Task: estimate the r2SCAN result for Be3CdPo4 (I-42m).
Answer: shear modulus 25 GPa and Young's modulus 64 GPa